When BaBPF10 [P-62m, #189] ((0001) in-plane biaxial strain of +1.5%) is calculated with GGA-PBEsol (remark: doubtful: the differences between the cells may be largely numerical noise or rounding), the mean electron mass is 0.71 m_e.
We ran r²SCAN on Ga2InP3 [P3m1, #156] ((0001) in-plane biaxial strain of -1.5%) and found that its mean electron mass is 0.12 m_e.
We ran LDA on Pb4SSeTe2 [R3m] (remark: doubtful: the gap is so narrow that the bands may be inverted) and found that its mean electron mass is 0.11 m_e.
When TiNbNO3 [P21, #4] is calculated with SCAN (remark: doubtful), the mean electron mass is 1.82 m_e.
We ran r²SCAN on ordered Cs3SI0.5Cl0.5 [P-6m2, #187] and found that its mean electron mass is 0.40 m_e.
When 2H-GaAs is calculated with GGA-PBE, the mean electron mass is 0.03 m_e. Experimentally, GaAs (phase not stated) has an electron mass of 0.067 m_e (zone centre).
When Pb3GeS4 [Cm] (at 3 GPa) is calculated with rev-vdW-DF2, the mean electron mass is 0.34 m_e.
When β-InSe [P63/mmc, #194] is calculated with LDA (remark: doubtful: the gap is so narrow that the bands may be inverted), the mean electron mass is 0.06 m_e. In the lab, InSe (phase not stated) shows an electron mass of 0.143 m_e.
We ran GGA-PBEsol on ordered PbHf0.5Ti0.5O3 [I4mm, #107] (remark: doubtful) and found that its mean electron mass is 0.86 m_e.
When ordered BaZr0.5Ti0.5O3 [Fm-3m, #225] is calculated with LDA, the mean electron mass is 0.57 m_e.
We ran r²SCAN on MgSO4 [Cmcm, #63] (uniaxial strain ε = -0.75% along [010]) and found that its mean electron mass is 0.49 m_e.
When Cu4SiCO6 [C2, #5] is calculated with WC, the mean electron mass is 0.92 m_e.
When LiLu4AlSe8 [F-43m, #216] ((110) in-plane biaxial strain of +2.4%) is calculated with GGA-PBEsol, the mean electron mass is 0.25 m_e.
We ran GGA-PBEsol on a freestanding sheet of BiSb5Se3Te6 (+1.5% uniaxial strain along the shortest lattice vector, other dimensions fixed) and found that its mean electron mass is 0.09 m_e.
When ScGaB2N4 [P-42m] (+1.6% uniaxial strain along [110]) is calculated with SCAN, the mean electron mass is 0.98 m_e.
When ordered YSc1.5Al0.5N3 [C2/m, #12] is calculated with GGA-PBE (remark: doubtful: the gap is so narrow that the bands may be inverted), the mean electron mass is 0.25 m_e.
When LiInSe2 [P-4m2] is calculated with r²SCAN, the mean electron mass is 0.19 m_e.
We ran WC on Mg4PCl5 [P-62m, #189] and found that its mean electron mass is 0.32 m_e.
When ordered Sn0.5Ge0.25Si0.25O2 [P2/m, #10] ((001) in-plane biaxial strain of +1.5%) is calculated with revPBE+D3(BJ), the mean electron mass is 0.19 m_e.
When ordered Ta0.75Nb0.25NO [Cm, #8] ((001) in-plane biaxial strain of +1%) is calculated with GGA-PBEsol, the mean electron mass is 1.20 m_e.
When Hf3GeO8 [P-4m2] is calculated with GGA-PBEsol, the mean electron mass is 0.34 m_e.
When K3Ta2NbO9 [P4/mmm, #123] (+4.5% [100]/[001] shear strain) is calculated with r²SCAN, the mean electron mass is 0.44 m_e.
When K2TaSbO6 [Fm-3m, #225] is calculated with r²SCAN, the mean electron mass is 0.36 m_e.
We ran LDA on ordered CdSe0.2Te0.8 [I-4, #82] (ε = +4.5% along [110], all other strain components zero) and found that its mean electron mass is 0.04 m_e.
When Sc3InN4 [Cmmm] (+2% uniaxial strain along [001], other dimensions held) is calculated with LDA, the mean electron mass is 0.30 m_e.
We ran GGA-PBEsol on Cs4BaBr6 [R-3c, #167] (uniaxial strain ε = +1.2% along [11-20]) and found that its mean electron mass is 0.35 m_e.
When MgSnGe2N4 [Cm, #8] (at 5 GPa) is calculated with r²SCAN, the mean electron mass is 0.61 m_e.
When SnSi5Ge6 [Pm, #6] (uniaxial strain ε = -0.8% along [100]) is calculated with GFN1-xTB (tight binding) (remark: doubtful), the mean electron mass is 0.32 m_e.
When RbSnF3 [Pm-3m, #221] is calculated with GGA-PBEsol, the mean electron mass is 0.36 m_e.
When a freestanding sheet of ordered SnGePI0.5Br0.5 is calculated with GGA-PBEsol, the mean electron mass is 0.21 m_e.
When TiO2 [P6222, #180] ((10-10) in-plane biaxial strain of -1%) is calculated with GLLB-SC, the mean electron mass is 1.44 m_e. In experiments on unstrained TiO2 (anatase, I41/amd), the electron mass is 1 m_e (approximate).
We ran PBE+D4 on NaAlTe2 [I4/mcm, #140] (ε = +4.5% along [100], all other strain components zero) and found that its mean electron mass is 0.29 m_e.